Simulation summary

According to r2SCAN on HSE06 geometries, a pair made of a vacancy on the oxygen sublattice and nitrogen replacing oxygen in rutile germanium oxide (charge +2, spin 1/2, about C2v symmetry, nucleus: Ge with 5 O at 1.85 to 1.87 Å and 1 N at 2.11 Å, 2.11 Å from the atom with the most spin) has a quadrupole coupling eQVzz/h of ⁷³Ge of 18.8 MHz and a net spin on the atom (in its Voronoi cell) of -0.007 electrons.